crystal & space group & system & functional & remark & result \\
\hline
Ba$_2$Ag$_2$PBi & P-6m2, No. 187 & (11-20) biaxial strain, ε = -1.5% & PET-MAD-S 1.6 (machine-learned potential) & - & E(ε) − E(0) 3.555 meV/atom; average in-plane stress (tensile positive) -1.275 GPa \\
YGa3O6 & R3 & -2% biaxial strain in the (0001) plane & GFN1-xTB (tight binding) & - & E(ε) − E(0) 6.882 meV/atom; average in-plane stress (tensile positive) -5.775 GPa \\
t-NbLaO$_4$ & - & (001) biaxial strain, ε = +3% & MACE-MPA-0 (machine-learned potential) & - & E(ε) − E(0) 16.13 meV/atom; average in-plane stress (tensile positive) 5.586 GPa \\
Hf$_3$P$_2$S$_3$ & P-62m, No. 189 & +2.4% [11-20] uniaxial strain & SevenNet-l3i5 (machine-learned potential) & - & E(ε) − E(0) 5.469 meV/atom; uniaxial stress (tension positive) 3.768 GPa \\
V$_2$BiTaLi$_4$O$_{12}$ & R3, No. 146 & (0001) biaxial strain, ε = +1.6% & optB86b-vdW+U & doubtful: it includes the strain energy of another functional's geometry & E(ε) − E(0) 2.087 meV/atom \\
Co$_2$Fe$_3$ & Fmmm, No. 69 & (001) biaxial strain, ε = +0.75% & PET-OMat-S (machine-learned potential) & - & E(ε) − E(0) 1.186 meV/atom; average in-plane stress (tensile positive) 2.196 GPa \\
SnGe$_3$Se$_4$ & Cm, No. 8 & applied [001]–[010] shear of +6.75% & GGA-PBEsol & - & E(ε) − E(0) 20.00 meV/atom; shearing stress (τ) 4.301 GPa \\
In3GaO6 & R3 & +2.4% uniaxial strain along [0001] & GGA-PBE & - & E(ε) − E(0) 3.407 meV/atom; uniaxial stress (tension positive) 4.106 GPa \\
cubic TiSrO$_3$ & Pm-3m, No. 221 & -3.6% biaxial strain parallel to (110), zero out-of-plane strain & MACE-MPA-0+D3(BJ) (machine-learned potential) & - & E(ε) − E(0) 46.14 meV/atom; average in-plane stress (tensile positive) -18.64 GPa \\
Nb2WMoS8 & P3m1 & +3% biaxial strain in the (0001) plane & PBE+D3(BJ) & - & E(ε) − E(0) 24.46 meV/atom; average in-plane stress (tensile positive) 7.196 GPa \\
BeMgO$_2$ & P3m1, No. 156 & +1% [1-100] uniaxial strain & DFT-LDA & - & E(ε) − E(0) 0.436 meV/atom; uniaxial stress (tension positive) 1.502 GPa \\
Sn$_2$GeSi$_3$N$_8$ & Pm, No. 6 & -1.2% [001] uniaxial strain & SevenNet-0 (machine-learned potential) & - & E(ε) − E(0) 0.870 meV/atom; uniaxial stress (tension positive) -1.715 GPa \\